{"compound": "holes self-trapped as a peroxide in the +2 charge state in amorphous indium gallium oxide (In:Ga atomic ratio 1:5)", "system": "on atoms within a few Å of an O site at the top of the valence band, originally bonded to Ga at 1.81 Å, Ga at 1.98 Å, In at 2.07 Å", "method": "HISS", "remark": "a learned potential made the glass; not checked against measurements, and a related check on crystals missed; a single hole may be bound too weakly; one site in one model", "effective correlation energy U [eV]": -0.43}
{"compound": "single N-for-O substitution in an amorphous oxide with cation composition In:Ga:Zn = 2:3:1", "system": "at an O site originally bonded to Ga at 1.87 Å, In at 2.12 Å, In at 2.14 Å", "method": "HSE06", "remark": "a learned potential made the glass; not checked against measurements, and a related check on crystals missed; a single hole may be bound too weakly; one site in one model", "effective correlation energy U [eV]": -0.19}
{"compound": "O interstitial in an amorphous In-Zn mixed oxide (In:Zn = 2:1 by moles of metal)", "system": "at a site where it rests at charge 0 as a peroxide ion, with O bonded to In at 2.17 Å, In at 2.18 Å, and O bonded to In at 2.14 Å, In at 2.26 Å", "method": "DD-PBE0", "remark": "a learned potential made the glass; not checked against measurements, and a related check on crystals missed; a single hole may be bound too weakly; one site in one model", "effective correlation energy U [eV]": -0.78}
{"compound": "single O2 molecule in an interstitial position in amorphous 3:1 In-Ga oxide", "system": "at a site beside a void where it rests at charge 0 as a triplet O2 molecule, with O bonded to no metal, and O bonded to In at 2.49 Å", "method": "HSE06", "remark": "a learned potential made the glass; not checked against measurements, and a related check on crystals missed; one site in one model", "effective correlation energy U [eV]": 0.35}
{"compound": "O-site N dopant in a-Ga2O3", "system": "at an O site originally bonded to Ga at 1.81 Å, Ga at 1.89 Å, Ga at 1.90 Å", "method": "HISS", "remark": "a learned potential made the glass; not checked against measurements, and a related check on crystals missed; a single hole may be bound too weakly; one site in one model", "effective correlation energy U [eV]": 0.23}
{"compound": "single O2 molecule in an interstitial position in low-density (4.75 g/cm³) amorphous InGaZnO4", "system": "at a site beside a void where it rests at charge 0 as a triplet O2 molecule, with O bonded to no metal, and O bonded to Zn at 2.49 Å", "method": "HSE06", "remark": "a learned potential made the glass; not checked against measurements, and a related check on crystals missed; one site in one model", "effective correlation energy U [eV]": 0.81}
{"compound": "single N-for-O substitution in an amorphous oxide with cation composition In:Ga:Zn = 1:4:1", "system": "at an O site originally bonded to Ga at 1.83 Å, Ga at 1.87 Å, In at 2.25 Å", "method": "DD-PBE0", "remark": "a learned potential made the glass; not checked against measurements, and a related check on crystals missed; a single hole may be bound too weakly; one site in one model", "effective correlation energy U [eV]": 0.91}
{"compound": "O-O dimer formed by self-trapped holes (peroxide, defect charge +2) in an amorphous oxide with cation ratio In:Ga:Zn = 1:1:2", "system": "on atoms within a few Å of an O site at the top of the valence band, originally bonded to Ga at 1.82 Å, Zn at 1.90 Å, Zn at 2.03 Å, Zn at 2.22 Å", "method": "HISS", "remark": "a learned potential made the glass; not checked against measurements, and a related check on crystals missed; a single hole may be bound too weakly; one site in one model; includes a lasting rearrangement of the glass", "effective correlation energy U [eV]": -0.02}
{"compound": "N on O's site in amorphous In-Ga-Zn oxide (In:Ga:Zn = 4:1:1)", "system": "at an O site originally bonded to Zn at 2.02 Å, In at 2.16 Å, In at 2.16 Å, In at 2.39 Å", "method": "HSE06 (relaxed in HSE06)", "remark": "a learned potential made the glass; not checked against measurements, and a related check on crystals missed; one site in one model", "effective correlation energy U [eV]": 0.16}
{"compound": "O interstitial in an amorphous In-Ga mixed oxide (In:Ga = 1:1 by moles of metal)", "system": "at a site where it rests at charge 0 as a peroxide ion, with O bonded to Ga at 1.91 Å, In at 2.34 Å, and O bonded to In at 2.13 Å, In at 2.28 Å", "method": "r2SCAN", "remark": "a learned potential made the glass; not checked against measurements, and a related check on crystals missed; a single hole may be bound too weakly; one site in one model; includes a lasting rearrangement of the glass", "effective correlation energy U [eV]": -0.06}
{"compound": "nitrogen substituting for oxygen in amorphous gallium zinc oxide with Ga:Zn = 5:1", "system": "at an O site originally bonded to Ga at 1.87 Å, Ga at 1.93 Å, Ga at 1.95 Å", "method": "HSE06", "remark": "a learned potential made the glass; not checked against measurements, and a related check on crystals missed; a single hole may be bound too weakly; one site in one model", "effective correlation energy U [eV]": -0.02}
{"compound": "interstitial O2 molecule in amorphous In-Ga-Zn oxide (In:Ga:Zn = 1:2:1)", "system": "at a site beside a void where it rests at charge 0 as a triplet O2 molecule, with O bonded to no metal, and O bonded to no metal", "method": "HSE06", "remark": "a learned potential made the glass; not checked against measurements, and a related check on crystals missed; one site in one model", "effective correlation energy U [eV]": 0.39}
{"compound": "interstitial C near the interface of SiO2 on 4H-SiC(11-20)", "system": "0.9 Å into the amorphous SiO2 from interface 1, bonded to 1 C + 2 Si at charge +2, bonded to 1 C + 2 Si at charge -2", "method": "TASK", "remark": "one site in one model; includes a wider rearrangement of the stack; the defect moves or rebonds away from this site; not converged with the cell's size; the same calculation in HSE06 missed its lab check", "effective correlation energy U (charge -1) [eV]": 0.57}
{"compound": "single N-for-O substitution in an amorphous oxide with cation composition In:Ga:Zn = 1:3:2", "system": "at an O site originally bonded to Ga at 1.82 Å, Ga at 1.88 Å, Zn at 1.94 Å", "method": "HSE06 (relaxed in HSE06)", "remark": "a learned potential made the glass; not checked against measurements, and a related check on crystals missed; one site in one model", "effective correlation energy U [eV]": 0.23}
{"compound": "dangling bond on an As atom bonded to one Al, one Ga and one In, near the interface of Al2O3 with As-terminated In0.5Ga0.5As(001)", "system": "1.1 Å into the In0.5Ga0.5As from interface 1, the upper As-terminated (001) face of In0.5Ga0.5As against Al2O3", "method": "HSE06", "remark": "one site in one model; this method failed its lab check on Si and SiC", "effective correlation energy U (charge 0) [eV]": 0.06}
{"compound": "nitrogen substituting for oxygen in amorphous gallium zinc oxide with Ga:Zn = 1:1", "system": "at an O site originally bonded to Ga at 1.92 Å, Ga at 1.96 Å, Zn at 2.00 Å, Zn at 2.21 Å", "method": "DD-PBE0", "remark": "a learned potential made the glass; not checked against measurements, and a related check on crystals missed; a single hole may be bound too weakly; one site in one model", "effective correlation energy U [eV]": 0.26}
{"compound": "hydrogen interstitial close to the amorphous Al2O3/amorphous In3GaZn2O8 interface", "system": "0.5 Å into the amorphous In3GaZn2O8 from interface 1, bonded to 1 O at charge +1, bonded to 1 Ga + 1 Zn at charge -1", "method": "TASK", "remark": "one site in one model; the same calculation in HSE06 missed its lab check", "effective correlation energy U (charge 0) [eV]": -3.97}
{"compound": "V_O defect in the interface region of GeO2 on Ge(001)", "system": "0.1 Å into the amorphous GeO2 from interface 2, at a site bonded to 2 Ge", "method": "HISS", "remark": "one site in one model; the same calculation in HSE06 missed its lab check", "effective correlation energy U (charge -1) [eV]": -1.31}
{"compound": "single N-for-O substitution in an amorphous oxide with cation composition In:Ga:Zn = 2:2:1", "system": "at an O site originally bonded to Zn at 1.91 Å, In at 2.14 Å, In at 2.18 Å, In at 2.25 Å", "method": "r2SCAN", "remark": "a learned potential made the glass; not checked against measurements, and a related check on crystals missed; a single hole may be bound too weakly; one site in one model", "effective correlation energy U [eV]": 0.31}
{"compound": "Si dangling-bond defect of the Si_2O≡Si type near the interface of HfSiO4 on Si(001)", "system": "0.6 Å into the Si from interface 2, the lower (001) face of Si against HfSiO4", "method": "HSE06", "remark": "one site in one model; a nearby site is lower; a lower state of another sort isn't counted; this method failed its lab check", "effective correlation energy U (charge 0) [eV]": 0.77}
{"compound": "interstitial H near the SiO2/Si0.75Ge0.25(110) interface, with the Si0.75Ge0.25 strained to Si", "system": "0.6 Å into the Si0.75Ge0.25 from interface 2, bonded to 2 Si at charge +1, bonded to 1 Si at charge -1", "method": "TASK", "remark": "one site in one model; the same calculation in HSE06 missed its lab check", "effective correlation energy U (charge 0) [eV]": -0.31}
{"compound": "nitrogen substituting for oxygen in amorphous indium gallium oxide with In:Ga = 1:2", "system": "at an O site originally bonded to Ga at 1.84 Å, Ga at 1.88 Å, In at 2.17 Å", "method": "HSE06 (relaxed in HSE06)", "remark": "a learned potential made the glass; not checked against measurements, and a related check on crystals missed; one site in one model; includes a lasting rearrangement of the glass", "effective correlation energy U [eV]": -0.20}
{"compound": "interstitial O2 molecule in amorphous In-Ga-Zn oxide (In:Ga:Zn = 2:1:3)", "system": "at a site beside a void where it rests at charge 0 as a triplet O2 molecule, with O bonded to Zn at 2.32 Å, and O bonded to Zn at 2.35 Å", "method": "HISS", "remark": "a learned potential made the glass; not checked against measurements, and a related check on crystals missed; one site in one model; includes a lasting rearrangement of the glass", "effective correlation energy U [eV]": 0.12}
{"compound": "a Si dangling bond (backed by three Si) near the interface of nitrided SiO2 on Si(001)", "system": "1.4 Å into the Si from interface 1", "method": "HSE06", "remark": "one site in one model; this method failed its lab check", "effective correlation energy U (charge 0) [eV]": 0.89}